Computed values

formula  space group  theory  remark  result
KYSe₂  R-3m, no. 166  WC  -  mean electron mass 0.51 m_e
SrGaSnH  P3m1, no. 156  MACE-MPA-0 (machine-learned potential)  without LO-TO splitting  top optical phonon 1131 cm-1